crystal  system  method  remark  restoring force on the departing fragment at 146.69 fs [eV/Å]  restoring force on the departing fragment at 186.24 fs [eV/Å]  restoring force on the departing fragment at 226.66 fs [eV/Å]  restoring force on the departing fragment at 275.3 fs [eV/Å]  restoring force on the departing fragment at 327.47 fs [eV/Å]
monoclinic HfO₂ (-111) slab, initially bare and then modified by exchanging O for 2 F (0.8 per nm²)  recoil ejection of HfF from the surface, kick along the outward normal to the group HfF as a whole with ligands that it shared with its neighbours, which has 5 Hf-O, 1 Hf-F and 1 F-Hf bonds to the surface and whose Hf lies 1.23 Å below the highest atom, 1.31 nm² cell at 0 K, one trajectory after a recoil of 19.28 eV, the departing fragment being the kicked atoms with any ligands that hung on them, less any that have broken away  r2SCAN molecular dynamics  may be off, as the trajectory didn't conserve energy well  -0.43  0.82  1.65  1.69  3.12